DFT results

r2SCAN+rVV10 predicts that a copper interstitial (Cu_i) in aluminum antimonide (AlSb) (F-43m) (remark: the guest may have taken a host atom's site; this charge state isn't settled) has a shortest Cu–Al bond length, q = -1 of 2.40 angstrom.